Calculations on the gas-phase dissociative ionization e⁻ + CF3CHF → CF3CH + F⁺ + 2 e⁻ (parent molecule: 1,2,2,2-tetrafluoroethyl radical) with ωB97M-V//ωB97X-D3(BJ) (remark: not checked against measurements) yield a thermochemical threshold energy at 0 K of 22.65 eV.
With r2SCAN+rVV10, we obtain for single Sn atom on free-standing ML 1H-WSe$_{2}$ with one empty Se column (landing site, 79 atoms in the sheet supercell) a highest filled level relative to the vacuum (on the atom's side) of -4.90 eV and a lowest empty level relative to the vacuum (on the atom's side) of -4.30 eV.
Calculations on aniline adsorbed on Si(100)-(2×1), with one H on each dimer atom (coverage 0.85 per nm², intact) with r2SCAN+rVV10 yield a shortest nonbonded distance from adsorbate C to surface H of 2.69 Å.
With r2SCAN, we obtain for a Zn atom (bonded to 4 O; 3.28 Å from the defect) at interstitial H (charge -1; as a hydroxyl; nearest metals In at 2.5 Å, Zn at 2.7 Å, In at 2.8 Å, In at 2.8 Å and In at 3.1 Å) in amorphous In-Ga-Zn oxide (In:Ga:Zn = 2:1:3) (remark: not checked against measurements; a learned potential made the glass; it may ionize in a larger cell; metals trap two of the electrons, and in HSE06 such forms are almost never as stable as charge +1; includes a lasting rearrangement of the glass; without the cell's charged background, about 0.2 eV higher per unit of positive charge; with the core hole its sign may differ) an initial-state Zn 1s binding-energy shift (relative to its element's mean in the defect-free film) of 0.10 eV and an initial-state Zn 1s binding-energy shift (relative to the same atom without the defect) of -0.02 eV.
Calculations on H at an interstitial site in low-density amorphous InGaZnO$_{4}$, ρ = 5.53 g cm⁻³ (168-atom supercell, sample 8, E$_{F}$ at the CBM, referenced to ½H$_{2}$) with HSE06 (remark: a learned potential made the glass; not checked against measurements) yield a formation energy at the most stable site (charge +1) of -1.03 eV and a formation energy at the most stable site (charge -1, counting only the hydride at -1) of 0.42 eV.
Calculations on gaseous V(OMe)3 (name: trimethoxovanadium) with B2GP-PLYP-D3(BJ)//ωB97X-D3(BJ) (remark: not checked against measurements) yield a vertical ionization energy of 7.01 eV, an adiabatic ionization energy of 6.22 eV, an adiabatic electron affinity of 0.67 eV and an anion vertical detachment energy of 1.52 eV.
Calculations on gaseous AgBr (name: silver monobromide) with binary-encounter-Bethe (BEB) theory on Hartree-Fock orbitals with an ωB97M-V threshold (remark: not checked against measurements; its ionization threshold is unsure; Hartree-Fock's electronic state may differ from DFT's) yield an electron-impact ionization rate coefficient (Maxwellian electrons, kT = 2 eV) of 6e-16 m³/s, an electron-impact ionization rate coefficient (Maxwellian electrons, kT = 3 eV) of 3.9e-15 m³/s, an electron-impact ionization rate coefficient (Maxwellian electrons, kT = 5 eV) of 2e-14 m³/s and an electron-impact ionization rate coefficient (Maxwellian electrons, kT = 10 eV) of 8.6e-14 m³/s.
Calculations on a random distribution of tantalum vacancies in TaSi$_{2}$ (tantalum disilicide) in P6$_{2}$22, hexagonal (Ta-site fraction 17%, overall site fraction 5.8/100) with PBEsol yield a shortest distance from Ta to the nearest Ta of 3.12 Å, a shortest distance from Ta to the nearest Si of 2.51 Å and a shortest distance from Si to the nearest Si of 2.42 Å.
With transition-state theory on r2SCAN+rVV10, we obtain for the reaction [C4H7O]* + HfCl4 → Cl* + [C4H7O]HfCl3* at a full inhibitor layer of butanal (bound by butanal → C4H7O* + ½ H2; 5.9 per nm²) on clean Mo(110) surface (surface cell area 1.54 nm², p = 10 Pa) (remark: not checked against measurements; a higher saddle may lie on the way; an unconfirmed saddle; the product can fall back, so it assumes a further step that takes 1 s; with estimated vibrations) a log10 of the net rate per site in s⁻¹, ignoring competing reactions (150 °C) of -16.9, a log10 of the net rate per site in s⁻¹, ignoring competing reactions (250 °C) of -16.0 and a log10 of the net rate per site in s⁻¹, ignoring competing reactions (350 °C) of -15.6.
With r2SCAN on HSE06 geometries, we obtain for a pair made of substitutional Cu on the Zn site and substitutional N on the O site in ZnO (zinc oxide) (charge +2, spin 1, about Cs symmetry, nucleus: Zn with 3 O at 1.95 Å and 1 N at 2.13 Å, 2.13 Å from the atom with the most spin) a quadrupole coupling eQVzz/h of ⁶⁷Zn of 32.5 MHz and a net spin on the atom (in its Voronoi cell) of 0.030 electrons.
With ωB97M-V/C-PCM//B3LYP-D4 with no outer waters and a literature proton hydration energy, we obtain for the reaction CH$_{6}$N⁺(aq) ⇌ CH$_{5}$N(aq) + H⁺(aq) (ligand, in any protonation state: methylamine) (remark: the same calculation in ωB97M-V/SMD missed its lab check) a pKa at 25 °C of 6.7.
With r2SCAN, we obtain for h-BN-like AlN with 16.7% Lu substitution on the cation sublattice, layers constrained to be planar (wz (0001) in-plane lattice, ε$_{∥}$ = -2%, 1 SQS, Al$_{40}$Lu$_{8}$N$_{48}$) (remark: not checked against measurements) an energy relative to the wurtzite film of 537.0 meV per formula unit.
With LAK on r2SCAN geometries, we obtain for an O atom (bonded to 4 In; 3.57 Å from the defect) at an O vacancy holding one H (charge +1; as H on metal; the missing O was bonded to 4 In; nearest metals In at 2.2 Å, In at 2.2 Å, In at 2.4 Å, In at 2.6 Å and In at 3.6 Å) in non-crystalline In$_{2}$O$_{3}$ (remark: such values missed their lab check; a learned potential made the glass; includes a lasting rearrangement of the glass) a quadrupole coupling C_Q of ¹⁷O of -2.77 MHz.
Calculations on the perovskite modification of LaAlO$_{3}$ ((110)-oriented film under -2% biaxial strain, space group Imma) with LDA (remark: not checked against measurements) yield a calculated band gap of 3.5 eV.
With transition-state theory on r2SCAN+rVV10, we obtain for the ligand transfer F* + Hhfac → hfac* + HF, which hands hfac to a top Hf atom (originally bonded to 6 F) on HfF$_{4}$(100) facet (1.52 nm² surface cell) (remark: this method missed its lab check on barriers; the products lie above the transition state) a log10 of the rate constant of crossing the barrier in s⁻¹ (from the adsorbed state, 150 °C) of 6.5, a log10 of the rate constant of crossing the barrier in s⁻¹ (from the adsorbed state, 250 °C) of 7.7 and a log10 of the rate constant of crossing the barrier in s⁻¹ (from the adsorbed state, 350 °C) of 8.5.
With r2SCAN-D4//rev-vdW-DF2, we obtain for solid Zr(C9H19O4Si2)2(OSiMe3)2 (C9H19O4Si2 has SMILES C[Si](C)(C)OC(=O)C=C([O-])O[Si](C)(C)C) (molecular crystal, space group C2/c, Z = 2 in the primitive cell) (remark: the same calculation in rev-vdW-DF2 missed its lab check on differences between like compounds; melting and decomposition are ignored; this method overstates metal-organics' vapor pressures, on average over tenfold; the volume may be wrong, to judge by measurements) a log10 of the vapor pressure in Pa (25 °C) of -1.7, a log10 of the vapor pressure in Pa (75 °C) of 1.8, a log10 of the vapor pressure in Pa (125 °C) of 4.5, a log10 of the vapor pressure in Pa (175 °C) of 6.5 and a sublimation temperature at a vapor pressure of 1 Torr of 353 K.
With r2SCAN + harmonic transition-state theory, we obtain for a Si dangling bond (backed by three Si) near the interface of Al2O3 on Si(001) (0.9 Å into the Si from interface 1, the upper (001) face of Si against Al2O3, total charge 0, reaction: Si-H → H in one of that atom's back bonds) (remark: one path at one site in one model; only H's modes are counted; no tunnelling; the same calculation in HSE06 missed its lab check) a kinetic isotope effect on the forward rate, hydrogen over deuterium (at 125 °C) of 1.6, a kinetic isotope effect on the forward rate, hydrogen over deuterium (at 400 °C) of 1.5, a kinetic isotope effect on the reverse rate, hydrogen over deuterium (at 125 °C) of 1.6 and a kinetic isotope effect on the reverse rate, hydrogen over deuterium (at 400 °C) of 1.4.
With transition-state theory with Eckart tunneling on r2SCAN-D4//ωB97X-D3(BJ), we obtain for the gas-phase abstraction reaction of H atoms with TiBr$_{4}$ to give TiBr$_{3}$ and HBr (remark: not checked against measurements) a log10 of the rate constant in cm³ molecule⁻¹ s⁻¹ (100 °C, high-pressure limit) of -9.6, a log10 of the rate constant in cm³ molecule⁻¹ s⁻¹ (200 °C, high-pressure limit) of -9.5, a log10 of the rate constant in cm³ molecule⁻¹ s⁻¹ (300 °C, high-pressure limit) of -9.5 and a log10 of the rate constant in cm³ molecule⁻¹ s⁻¹ (400 °C, high-pressure limit) of -9.4.
With rev-vdW-DF2//r2SCAN+rVV10, we obtain for the etch step *GaCl + *N + HF(g) + HF(g) → *GaCl-F + *N-H + HF(g) (HF splitting its H-F bond over GaCl and N, with a second HF as the proton's relay) on GaN(0001), with three Cl for every four top Ga atoms (at a site where one N atom starts bonded to Ga at 1.93, Ga at 1.94, Ga at 1.95, Ga at 1.98 Å, 1.05 nm² cell) (remark: not checked against measurements; a higher saddle may lie on the way; other bonds change too; the polar slab has an unscreened field; the product isn't quite the equation's; the saddle covers only a later part of the step; the saddle covers only part of the step) a reverse barrier (from an intermediate) of 0.72 eV.
With optB88-vdW//rev-vdW-DF2, we obtain for MoO$_{2}$(NH$_{2}$)Cl$_{2}$* dissociation to MoO$_{2}$(NH$_{2}$)Cl* and Cl* on the Mo/N termination of β-Mo$_{2}$N(001) (remark: this method puts whole depositions too far uphill) a reaction energy (each species adsorbed separately) of -1.16 eV.
With ωB97M-V/SMD//B3LYP-D4 with no outer waters, we obtain for the aqueous conversion of [Sc(OH)2(H2O)4]⁺ (octahedral, singlet) to [Sc(OH)2(H2O)5]⁺ (pentagonal bipyramidal, singlet) (balancing H2O in the liquid state) (remark: not checked against measurements; a structure keeps a stray imaginary mode) a standard Gibbs energy change at 25 °C of 21.6 kJ/mol.
With RPBE on rescaled rev-vdW-DF2 geometries, we obtain for Ni-terminated δ-Ni$_{2}$Si(100) with Ag substituted for one first-layer Ni atom (shortest axis b, longest axis c) (remark: the same calculation in rev-vdW-DF2 missed its lab check on pure metals; the clean slab may be magnetic) a substitution energy (Ag taken from solid Ag, Ni returned to ferromagnetic solid Ni) of 0.31 eV.
Calculations on the reaction Ru(EtCp)2 → C14H17Ru* + H* (by C-H scission; Ru(EtCp)2 = bis(ethylcyclopentadienyl)ruthenium) at a full inhibitor layer of 1-hexyne (bound by BuCCH → C6H9* + ½ H2; 6.3 per nm²), less one molecule per cell, on clean Ru(0001) surface (surface cell area 1.57 nm², p = 10 Pa) with transition-state theory on r2SCAN+rVV10 (remark: not checked against measurements; assumes that the H is carried off; with estimated vibrations) yield a log10 of the net rate per site in s⁻¹, ignoring competing reactions (150 °C) of -22.0, a log10 of the net rate per site in s⁻¹, ignoring competing reactions (250 °C) of -18.1 and a log10 of the net rate per site in s⁻¹, ignoring competing reactions (350 °C) of -15.4.
Calculations on adsorbed H atom on F-precovered Rh(111), F precoverage 11.9 × 10¹⁴ cm⁻² (surface cell area 1.01 nm²) with rev-vdW-DF2 yield a net Bader charge on the adsorbate of -0.06 e, a work function change on adsorption of 0.00 eV and a highest harmonic wavenumber of the adsorbate of 1205 cm-1.
With r2SCAN+rVV10, we obtain for the reaction MoOCl3* + H2 → MoHOCl2* + HCl on amorphous Al$_{2}$O$_{3}$ surface of 7.2 OH/nm² carrying the O-MoOCl$_{3}$* product of the MoOCl$_{4}$ step O-H* + MoOCl$_{4}$ → O-MoOCl$_{3}$* + HCl (1.11 nm² supercell) (remark: one patch of a glass that a learned potential made; the slab has a lower form) a length of the new Mo-H bond in the product of 1.69 Å.
With r2SCAN+rVV10, we obtain for HfCl4 adsorbed on beta-Si$_{3}$N$_{4}$ (0001) with 6.0 OH and 6.0 NH groups per nm² (1.50 nm² supercell) (remark: includes a surface proton's move; the slab has a lower form) a shortest distance from the molecule's Hf to the surface's O of 1.94 Å, a shortest distance from the molecule's Cl to the surface's H of 2.16 Å, an elongation of the molecule's most stretched Hf-Cl bond on adsorption of 8 % and a net Bader charge of the adsorbed molecule of -0.16 e.
With ωB97M-V/C-PCM//B3LYP-D4 with no outer waters, we obtain for the substitution of F⁻ for H$_{2}$O in [ZnF(H$_{2}$O)$_{5}$]⁺ to form [ZnF$_{2}$(H$_{2}$O)$_{4}$] in aqueous solution (remark: the same calculation in ωB97M-V/SMD missed its lab check) a log10 of the binding constant at 25 °C of 12.7.
With ωB97M-V//ωB97X-D3(BJ), we obtain for gaseous SiFCl2Br (name: bromodichlorofluorosilane) a Si 3s share of the extra electron's orbital in the relaxed anion of 30 %, a Br 4p share of the extra electron's orbital in the relaxed anion of 22 %, a Cl 3p share of the extra electron's orbital in the relaxed anion of 20 %, a Si 3p share of the extra electron's orbital in the relaxed anion of 19 %, a share of the extra electron's orbital in the relaxed anion that lies outside the free atoms' occupied shells of 5 % and a root-mean-square radius of the extra electron's orbital in the relaxed anion of 2.2 Å.
Calculations on chemical (antisite) disorder in Mo$_{3}$Al in Pm$\bar{3}$n, cubic (LRO parameter 0.89, ordered = 1, random = 0, no phonons, orientation-averaged) with r2SCAN + Kubo-Greenwood on PBEsol geometries (remark: not checked against measurements) yield a residual resistivity of 102 μΩ cm.
With HSE06+D3(BJ)//r2SCAN+rVV10, we obtain for a single Rh adatom on monolayer h-BN (not reacted with the substrate) (remark: the same calculation in r2SCAN+rVV10 missed its lab check) a binding energy against the free atom (positive if bound) of 0.89 eV.
With transition-state theory on r2SCAN+rVV10, we obtain for the reaction [C4H12NSi]H* + HfCl4 → [C4H12NSi]HfCl3* + HCl at a full inhibitor layer of bis(dimethylamino)dimethylsilane (bound by SiMe2(NMe2)2 + 2 H* → SiC4H13N* + C2H7N; 2.0 per nm²) on amorphous WO$_{3}$ with 4.1 × 10¹⁴ OH/cm² (model of W native oxide) (surface cell area 1.46 nm², p = 10 Pa) (remark: not checked against measurements; from a constrained structure, not a true saddle; one patch of a glass that a learned potential made; other bonds change too; the products lie above the transition state; the reference layer relaxed to a lower form; with estimated vibrations) a Arrhenius activation energy of the reaction from the adsorbed state (250 °C) of 1.09 eV, a log10 of the prefactor of the reaction from the adsorbed state in s⁻¹ (250 °C) of 13.1, a log10 of the rate constant of the reaction from the adsorbed state in s⁻¹ (250 °C) of 2.6 and a log10 of the reaction probability per collision (250 °C) of -5.7.
With ωB97X-D3(BJ), we obtain for gaseous Rh(CH3CH(CH3)O)(CH2CHCH2)2 a dipole moment of 3.53 D.